Calculated properties

PBE0-D3(BJ) run on gaseous [GaH2Et]2 finished: shortest Ga-H distance (centre to ligand) = 1.546 Å, longest Ga-H distance (centre to ligand) = 1.752 Å, Ga-C distance (centre to ligand) = 1.958 Å, intrinsic atomic orbital charge on the central Ga = 0.51 e, Bader charge on the central Ga = 1.20 e, distance between the two central atoms = 2.595 Å
ωB97X-D3(BJ) run on gaseous GaH2F⁺, doublet, rearranged, cation of: fluorodihydridogallium finished: shortest Ga-H distance = 1.608 Å, Ga-F distance = 2.226 Å
PBE0-D3(BJ) run on gaseous GaH2(OiPr) finished: shortest Ga-H distance (centre to ligand) = 1.540 Å, longest Ga-H distance (centre to ligand) = 1.550 Å, Ga-O distance (centre to ligand) = 1.774 Å, intrinsic atomic orbital charge on the central Ga = 0.74 e, Bader charge on the central Ga = 1.38 e
ωB97X-D3(BJ) run on gaseous GaH3(CO)⁺, doublet, cation of: carbonyltrihydridogallium finished: shortest Ga-H distance (center to ligand) = 1.520 Å, longest Ga-H distance (center to ligand) = 1.645 Å, Ga-C distance = 2.217 Å, smallest C-Ga-H angle = 98 degrees, largest C-Ga-H angle = 107 degrees, smallest H-Ga-H angle = 62 degrees